First-principles data

Ta [Im-3m], V on Ta's site at the 1/2⟨111⟩ edge dislocation, Burgers vector 1/2⟨111⟩, line along ⟨112⟩, glide plane (110), one defect per 8.0 Å of line | PBEsol | nearest-neighbor distance of V in the bulk 2.79 Å | Löwdin partial charge of V in bulk material 0.36 e